DFT results

PET-OMat-S (machine-learned potential) predicts that Pb4GeSi7 (P3m1) has a shear modulus (Hill average) of 9.53 GPa, a Young's modulus (Hill average) of 26.70 GPa, an elastic constant C11 of 69.97 GPa, an elastic constant C12 of 28.33 GPa, an elastic constant C13 of 34.45 GPa and an elastic constant C33 of 67.23 GPa.
SevenNet-l3i5 (machine-learned potential) predicts that CoAgNi6 (P2/m, #10) has a shear modulus (Hill average) of 72.55 GPa, a Young's modulus (Hill average) of 195.0 GPa, a Poisson's ratio (Hill average) of 0.344, a longitudinal speed of sound in a polycrystal of 5.775 km/s, a transverse speed of sound in a polycrystal of 2.815 km/s and an elastic Debye temperature of 414.0 K.
PET-OMat-S (machine-learned potential) gives NiLi6 (R-3m, #166) a shear modulus (Hill average) of 5.77 GPa, a Young's modulus (Hill average) of 15.92 GPa, an elastic constant C11 of 39.52 GPa, an elastic constant C12 of 15.91 GPa, an elastic constant C13 of 11.27 GPa and an elastic constant C33 of 41.72 GPa.
DFT (r2SCAN) gives MnRhPdGa (F-43m, #216) (remark: doubtful: the cell is unstable against strain in DFT) a shear modulus (Hill average) of 36.07 GPa, a Young's modulus (Hill average) of 101.3 GPa, an elastic constant C11 of 183.5 GPa, an elastic constant C12 of 173.6 GPa, an elastic constant C44 of 97.83 GPa and a Poisson's ratio (Hill average) of 0.405.